Simulation summary

Crystal, Theory, Remark, Reaction energy at infinite separation of the adsorbed species [eV]
the reaction Al(CH3)3* + RhCl(PF3)2* → Al(CH3)3Cl* + Rh(PF3)2* on Rh(211), rev-vdW-DF2, this method puts whole depositions too far uphill; a bond is so stretched that an adsorbate may be little more than its pieces; a pose with a barely broken bond is lower, 0.71